When Cs<sub>2</sub>MgBeCl<sub>6</sub> (cesium magnesium beryllium chloride) in P-3m1, No. 164 is calculated with r²SCAN, the density is 3.16 g/cc, the formation energy ΔE<sub>cp</sub> relative to the most competing phases is 110 meV/atom and the cohesive energy is 3.49 eV atom⁻¹.
We ran r²SCAN on Na<sub>2</sub>ScO<sub>2</sub>F in P-3m1, No. 164 and found that its ΔE<sub>f</sub> is -3.06 eV atom⁻¹.
We ran r²SCAN on TiMo<sub>2</sub>Si<sub>6</sub> (titanium molybdenum silicide) in C222, No. 21 and found that its density is 5.58 g/cc, its formation energy ΔE<sub>cp</sub> relative to the most competing phases is 26 meV/atom, its cohesive energy is 5.35 eV atom⁻¹ and its density of states at the Fermi level is 0.33 per eV per atom.
When the (110) surface of ScCu2Al in Fm-3m is calculated with PBE, the surface energy σ is 1.45 J m-2.
We ran r2SCAN+rVV10 on the (100) surface plane of α-NaN<sub>3</sub> and found that its surface energy σ is 0.32 J m-2.
We ran PBEsol on TiBH in R-3m, No. 166 and found that its density is 4.30 g/cc and its density of states at the Fermi level is 0.17 per eV per atom.
We ran r²SCAN on Pb(HF)(AsF<sub>6</sub>)<sub>2</sub> in P2<sub>1</sub>/c, No. 14 and found that its density is 3.86 g/cc, its formation energy ΔE<sub>cp</sub> relative to the most competing phases is -16 meV/atom and its cohesive energy is 3.61 eV atom⁻¹.
When CaBe<sub>2</sub>P<sub>2</sub> (calcium beryllium phosphide) in P-3m1, No. 164 is calculated with r²SCAN, the density is 2.49 g/cc, the formation energy ΔE<sub>cp</sub> relative to the most competing phases is -120 meV/atom and the cohesive energy is 4.15 eV atom⁻¹.
We ran r²SCAN on LuBi(PO<sub>4</sub>)<sub>2</sub> in I-4m2, No. 119 and found that its density is 6.47 g/cc, its formation energy ΔE<sub>cp</sub> relative to the most competing phases is 32 meV/atom and its cohesive energy is 5.65 eV atom⁻¹.
We ran HSE06 defect energies in mass action on WS<sub>2</sub>:Nb (N_Nb = 10^20 cm⁻³, T<sub>growth</sub> = 900 °C, anion share = 0.7) (remark: an upper limit) and found that its base-10 logarithm of the compensating charge per cubic centimeter is 12.
Measurements on ZrGeTe (tetragonal, P4/nmm) find a density of 7.66 g/cm³ (X-ray density). When ZrGeTe in I4/mmm, No. 139 is calculated with r2SCAN+rVV10, the density is 7.45 g/cc, the formation energy ΔE<sub>cp</sub> relative to the most competing phases is 34 meV/atom, the cohesive energy is 5.07 eV atom⁻¹ and the density of states at the Fermi level is 0.25 per eV per atom.
We ran r2SCAN+rVV10 on Zn5TeSe4 in I-4 and found that its volume is 23.5 Å³/atom.
We ran r²SCAN on Si: the Si(001) surface with 4 Cl and 2 Si added, structure 7795db and found that its E − E<sub>start</sub> is -2.22 eV.
When homoepitaxial growth of Pd on Pd(100) strained by +2%, at 480 K and a flux of 0.1 ML s⁻¹ is calculated with VASP (PBE), the diffusion barrier on the terrace is 0.761 eV, the log₁₀ of the island density N in cm⁻² is 12.26, the bare seed fraction at 1 ML is 22.5 % and the atoms incorporated in the seed via site exchange is 0.0 %.
We ran BEEF-vdW on Nb<sub>5</sub>CuSn<sub>3</sub> intermetallic in P6<sub>3</sub>/mcm, No. 193 and found that its volume is 18.7 Å³/atom.
When the (10-1) surface plane of Pt<sub>7</sub>Au<sub>2</sub>Cd<sub>3</sub> intermetallic in P2/m, No. 10 is calculated with PBE, the surface energy σ is 1.06 J m-2.
We ran HSE06 on LiZn2InO4 in I-4 and found that its calculated min. direct gap is 2.70 eV.
We ran r²SCAN on TiMoS (titanium molybdenum sulfide) in P4/nmm, No. 129 and found that its ΔE<sub>f</sub> is -0.99 eV atom⁻¹.
We ran DD-RSH-CAM with spin-orbit coupling on defect chalcopyrite HgAl<sub>2</sub>Se<sub>4</sub> in I-4, No. 82 and found that its offset of the lowest direct gap above the band gap calculated with DD-RSH-CAM is 0.00 eV.
We ran r2SCAN+rVV10 on RbMgCl<sub>3</sub> (rubidium magnesium chloride) in Pm-3m, No. 221 and found that its net spin moment is 0.00 μB/atom.
We ran HSE06 on Rb<sub>3</sub>GaO<sub>3</sub> (rubidium gallium oxide) in C2/m, No. 12 and found that its calculated bandgap energy is 4.09 eV.
When CuBe<sub>2</sub>O<sub>2</sub>F in P6<sub>3</sub>/mmc, No. 194 is calculated with r²SCAN, the compression modulus is 172 GPa.
Measurements on Li2WO4 (R-3) find an optical gap of 4.1 eV (direct allowed Tauc fit, UV-Vis Kubelka-Munk Tauc plot). We ran HSE06 on Li2WO4 in I-42d and found that its calculated bandgap energy is 6.53 eV.
We ran our DFT code (r2SCAN) on MoS<sub>2</sub>:Ta (N_Ta = 10^20.5 cm⁻³, T<sub>growth</sub> = 1100 °C, anion share = 0.9) and found that its log10 of the hole concentration in cm⁻³ is 20.50, its log₁₀(solubility/cm⁻³) is 20.84 and its dopant chemical potential relative to saturation is -0.252 eV.
In experiments on NaOH (rhombic, Cmcm), the formation enthalpy is -425 kJ/mol, or -1.47 eV/atom (298 K). We ran r2SCAN+rVV10 on NaOH in Cmc2<sub>1</sub>, No. 36 and found that its ΔE<sub>f</sub> is -1.48 eV atom⁻¹.
When ZrPt<sub>5</sub>GaAl intermetallic in I4mm, No. 107 is calculated with r²SCAN, the density is 15.73 g/cc, the cohesive energy is 6.04 eV atom⁻¹ and the density of states at the Fermi level is 0.147 per eV per atom.
When Os<sub>3</sub>IrB<sub>4</sub> (osmium iridium boride) in Pmm2, No. 25 is calculated with r²SCAN, the volume is 10.4 Å³/atom.
When 4H-SiC:Al ([Al] = 10^18.85 cm⁻³, growth temperature 1900 °C, anion share 1) is calculated with VASP (PBEsol with hybrid band edges) (remark: in holes, at the solubility limit), the log10 of the maximum achievable doping in cm⁻³ is 17.52.
When UFe2Ge2 in I4/mmm is calculated with r²SCAN, the density is 9.68 g/cc, the formation energy ΔE<sub>cp</sub> relative to the most competing phases is -25 meV/atom, the cohesive energy is 4.78 eV atom⁻¹ and the density of states at the Fermi level is 0.59 per eV per atom.
When the (110) surface plane of LiRuGa<sub>2</sub> intermetallic in Fm-3m, No. 225 is calculated with r2SCAN+rVV10, the WF is 4.36 eV.
We ran PBE hop and exchange barriers with kinetic Monte Carlo on Au on Pd(100) (strain −2%, substrate temperature 318 K, deposition rate 0.05 ML/s) and found that its atoms incorporated in the seed via site exchange is 0.0 %.
We ran r²SCAN on SrPdAs (strontium palladium arsenide) in P6<sub>3</sub>/mmc, No. 194 and found that its ΔE<sub>f</sub> is -1.08 eV atom⁻¹.